K₂IF (space group P4/mmm, No. 123)
functional: PET-OMAD-S (machine-learned potential)
remark: doubtful: the cell and its end members may not have kept one structure
KI–KF mixing energy (Fm3̄m endmembers as reference): 253.6 meV/atom